First-principles data

CoPdSi4Ta2 (space group Pm) (at 3 GPa) was studied in GGA-PBEsol, where its electronic DOS in a window of about ±0.2 eV centered on the Fermi energy equals 0.489 states/eV per atom.
Within WC, InBP2 (space group P-4m2) is found to have an electronic DOS in a window of about ±0.2 eV centered on the Fermi energy of 0.066 states/eV per atom.
Fe2PdPt (space group P4/mmm) (-2% biaxial strain in the (100) plane) was studied in r2SCAN meta-GGA, where its electronic DOS in a window of about ±0.2 eV centered on the Fermi energy equals 0.558 states/eV per atom, its mean magnitude of the group velocity on the Fermi surface equals 4.692 10⁵ m/s, its spin polarization near the Fermi level equals -57.05 % and its maximum local spin moment equals 3.171 Bohr magnetons.
HfReS3Se (space group P3m1) was studied in rev-vdW-DF2, where its electronic DOS in a window of about ±0.2 eV centered on the Fermi energy equals 0.457 states/eV per atom.
CaFeMnP2 (space group I-4m2) was studied in GGA-PBE, where its electronic DOS in a window of about ±0.2 eV centered on the Fermi energy equals 0.706 states/eV per atom, its spin polarization near the Fermi level equals -47.27 % and its maximum local spin moment equals 0.911 Bohr magnetons.
Within AM05, Fe5W3 (space group Im-3m) (on the lattice of Mo5W3) is found to have an electronic DOS in a window of about ±0.2 eV centered on the Fermi energy of 1.003 states/eV per atom, a spin polarization near the Fermi level of 30.76 % and a maximum local spin moment of 2.834 Bohr magnetons.
Within GGA-PBE, PtNiSi2 (space group Pmn21) (+1.6% biaxial strain in the (100) plane) is found to have an electronic DOS in a window of about ±0.2 eV centered on the Fermi energy of 0.321 states/eV per atom, an elastic strain energy of 4.103 meV atom⁻¹ and an average in-plane stress (tensile positive) of 2.690 GPa.
Within rVV10, PtPdSi2 (space group P21/m) is found to have an electronic DOS in a window of about ±0.2 eV centered on the Fermi energy of 0.237 states/eV per atom.
AgAuBi2Sn6 (space group P2) was studied in DFT-LDA, where its electronic DOS in a window of about ±0.2 eV centered on the Fermi energy equals 0.407 states/eV per atom.
CN3Ti4 (space group Pm-3m) (+1% uniaxial strain along [110]) was studied in GGA-PBEsol, where its electronic DOS in a window of about ±0.2 eV centered on the Fermi energy equals 0.364 states/eV per atom, its elastic strain energy equals 1.339 meV atom⁻¹ and its longitudinal stress in uniaxial tension (+) or compression (−) equals 4.675 GPa.
S3SnSr (space group P6_3/mmc) was studied in GGA-PBEsol (remark: doubtful), where its electronic DOS in a window of about ±0.2 eV centered on the Fermi energy equals 0.132 states/eV per atom.
LiFeSb (space group P4/nmm) was studied in SCAN, where its electronic DOS in a window of about ±0.2 eV centered on the Fermi energy equals 0.478 states/eV per atom, its spin polarization near the Fermi level equals -30.08 % and its maximum local spin moment equals 2.856 Bohr magnetons.
A freestanding sheet of MoSe4Ta was studied in r2SCAN meta-GGA, where its electronic DOS in a window of about ±0.2 eV centered on the Fermi energy equals 0.536 states/eV per atom.
Ni3Sb2Sn2 (space group C2/m) (-1% biaxial strain in the (100) plane) was studied in optB88-vdW, where its electronic DOS in a window of about ±0.2 eV centered on the Fermi energy equals 0.473 states/eV per atom, its elastic strain energy equals 1.601 meV atom⁻¹ and its average in-plane stress (tensile positive) equals -1.287 GPa.
Hg2Sb2Te5 (space group P-3m1) (-2% biaxial strain in the (0001) plane) was studied in PBE+D3(BJ) (remark: doubtful), where its electronic DOS in a window of about ±0.2 eV centered on the Fermi energy equals 0.283 states/eV per atom and its elastic strain energy equals 4.212 meV atom⁻¹.
Within GGA-PBE, ZrRuC (space group P-62m) is found to have an electronic DOS in a window of about ±0.2 eV centered on the Fermi energy of 0.506 states/eV per atom, a G_H of 122.7 GPa, a Young's modulus E in the Hill approximation of 315.9 GPa, a C11 of 405.1 GPa, a C12 of 159.7 GPa and a C13 of 179.6 GPa.
CsCl-type AuLi (space group Pm-3m) was studied in GGA-PBEsol, where its electronic DOS in a window of about ±0.2 eV centered on the Fermi energy equals 0.246 states/eV per atom and its mean magnitude of the group velocity on the Fermi surface equals 11.09 10⁵ m/s.
AsBrW (space group P-6m2) was studied in rev-vdW-DF2, where its electronic DOS in a window of about ±0.2 eV centered on the Fermi energy equals 0.739 states/eV per atom.
Within GGA-PBEsol, Ba2TiTaO6 (space group P4/mmm) (-1.2% biaxial strain in the (100) plane) is found to have an electronic DOS in a window of about ±0.2 eV centered on the Fermi energy of 0.204 states/eV per atom, an elastic strain energy of 4.926 meV atom⁻¹ and an average in-plane stress (tensile positive) of -4.893 GPa.
Within DFT-LDA, Co2GePd2Si (space group P3m1) is found to have an electronic DOS in a window of about ±0.2 eV centered on the Fermi energy of 0.654 states/eV per atom.
Within GGA-PBEsol, AlAsCr2 (space group P2_1) (+3% biaxial strain in the (100) plane) is found to have an electronic DOS in a window of about ±0.2 eV centered on the Fermi energy of 0.824 states/eV per atom, a spin polarization near the Fermi level of 12.97 %, a maximum local spin moment of 1.586 Bohr magnetons and an average in-plane stress (tensile positive) of 7.176 GPa.
YHf2Zr (space group P-6m2) was studied in LAK, where its electronic DOS in a window of about ±0.2 eV centered on the Fermi energy equals 0.798 states/eV per atom and its mean magnitude of the group velocity on the Fermi surface equals 3.123 10⁵ m/s.
Ba2FeO6Ta (space group P4/mmm) was studied in WC (remark: not the ground state), where its electronic DOS in a window of about ±0.2 eV centered on the Fermi energy equals 0.223 states/eV per atom, its spin polarization near the Fermi level equals -59.22 % and its maximum local spin moment equals 3.374 Bohr magnetons.
As measured, CoO3Sr (Pm-3m) has an ordered moment of 2.1 μB (cubic perovskite, polycrystal, for Co, electrochemical synthesis). cubic CoO3Sr was studied in SCAN, where its electronic DOS in a window of about ±0.2 eV centered on the Fermi energy equals 0.618 states/eV per atom, its spin polarization near the Fermi level equals -67.86 % and its maximum local spin moment equals 2.228 Bohr magnetons.